monoclinic W3AlMo2N6 (Cm) by optB88-vdW (remark: doubtful: it includes the strain energy of another functional's geometry) -> ΔH_mix relative to WMoN2 (Cm) and WAlN2 (Cm) -4.028 meV atom⁻¹